Calculated properties

Ga2InN2Sb [Cm], neutral Sb-site vacancy, vs. pure elements, 30 atoms/cell by PET-OMat-S (machine-learned potential) -> formation energy -0.37 eV
Ru4GeSi3 [R3], neutral Si vacancy, 32-atom cell, from the pure elements by r2SCAN -> formation energy 2.96 eV
Si2N2O [Cmc2_1], neutral Si self-interstitial, vs. pure elements, 30 atoms/cell by LDA (remark: doubtful: it includes the strain energy of another functional's geometry) -> formation energy 4.88 eV
Si3C [Imm2], neutral C vacancy, 40-atom cell, Si-rich by SevenNet-0 (machine-learned potential) (remark: doubtful: it relaxed to a cell whose proportions differ from the given one's by over 8%) -> formation energy 1.17 eV